reaction 2 MoF6(g) + 4 (CH3)3CNH2(g) → Mo2N(s) + 4 CH3C(CH2)CH3(g) + 3/2 N2(g) + 12 HF(g)
functional: rev-vdW-DF2
remark: this method missed its lab check, putting depositions too far uphill
reaction energy (electronic): 7.88 eV
ΔG at 200 °C with each gas at 1 bar: -1.08 eV
ΔG at 300 °C with each gas at 1 bar: -2.76 eV
ΔG at 400 °C with each gas at 1 bar: -4.45 eV

amorphous Ga-Zn oxide (Ga:Zn = 1:1), Zn atom (bonded to 4 O; 3.72 Å from the defect) at an O vacancy holding one H (charge +1; as H on metal; the missing O was bonded to 1 Ga and 3 Zn; nearest metals Ga at 1.9 Å, Zn at 2.1 Å, Zn at 2.7 Å, Ga at 2.8 Å and Zn at 3.1 Å)
functional: r²SCAN
remark: not checked against measurements; a learned potential made the glass; without the cell's charged background, about 0.2 eV higher per unit of positive charge; with the core hole its sign may differ
Zn 1s XPS binding energy shift (initial-state approximation) referenced to the mean of all Zn sites in the defect-free film: -0.29 eV
defect-induced initial-state shift in the Zn 1s binding energy of the same atom: 0.06 eV

Ir(111)-supported Mg3 cluster, most favorable lying-down configuration
functional: r2SCAN+rVV10
r_min(Mg-Mg) within the cluster: 3.06 Å
closest contact with a surface Ir atom: 2.58 Å
Σq_Bader over the cluster atoms: 3.74 e
total Hirshfeld spin moment of the cluster: 0.0 μ_B
E_adh (vs. isolated cluster at its as-adsorbed geometry, positive if bound): 8.15 eV

H interstitial near the interface of SiO2 on the (0001) and (000-1) faces of 4H-SiC, model 3, 2.3 Å into the 4H-SiC from interface 2, the C face, (000-1), of 4H-SiC against SiO2, bonded to 1 C at charge +1, bonded to 3 Si at charge -1
functional: TASK
remark: one site in one model; a metastable level in HSE06; its depth differs with its charge; the same calculation in HSE06 missed its lab check
Et − Ev (0/-1), 4H-SiC: 1.11 eV